Calculated properties

Q: What does HSE06 give for the (010) surface of ordered Cd0.5Zn0.5S (space group Cm) (film thickness 5.9 Å)?
A: The calculated direct band gap is 3.029 eV.

Q: What does HISS give for the (100) surface of Na4OI2 (space group I4/mmm) (film thickness 6.9 Å)?
A: The calculated direct band gap is 3.802 eV.

Q: What does SG4 give for Cs2AuCuSe2 (space group C2/m)?
A: The calculated direct band gap is 1.533 eV.

Q: What does HSE06+D3(BJ) give for an ultrathin sheet of Pt3PdSe8 (space group R-3m) (thickness 1 layer)?
A: The calculated direct band gap is 1.764 eV.